## Zn4Cu4Pd (I4/mmm)
r²SCAN results
remark: metallic, and in good metals electrons carry most of the heat
B/G: 3.40
P-wave velocity VP: 4.66 km s⁻¹
shear wave velocity: 2.14 km s⁻¹
average acoustic velocity: 2.42 km s⁻¹
Debye characteristic temperature: 308 K
minimum lattice thermal conductivity κ_min: 0.91 W/m-K

## ordered Hg0.125Cd0.875Te (F-43m)
r2SCAN+rVV10 results
B/G: 3.16
P-wave velocity VP: 3.18 km s⁻¹
shear wave velocity: 1.50 km s⁻¹
average acoustic velocity: 1.69 km s⁻¹
Debye characteristic temperature: 154 K
minimum lattice thermal conductivity κ_min: 0.32 W/m-K

## CuSeO4 (P2_1/m)
r²SCAN results
B/G: 2.04
P-wave velocity VP: 4.61 km s⁻¹
shear wave velocity: 2.51 km s⁻¹
average acoustic velocity: 2.80 km s⁻¹
Debye characteristic temperature: 362 K
minimum lattice thermal conductivity κ_min: 1.0 W/m-K

## Mo2TeSe2S (P3m1)
r2SCAN+rVV10 results
remark: metallic, and in good metals electrons carry most of the heat
B/G: 1.50
P-wave velocity VP: 3.77 km s⁻¹
shear wave velocity: 2.24 km s⁻¹
average acoustic velocity: 2.48 km s⁻¹
Debye characteristic temperature: 268 K
minimum lattice thermal conductivity κ_min: 0.60 W/m-K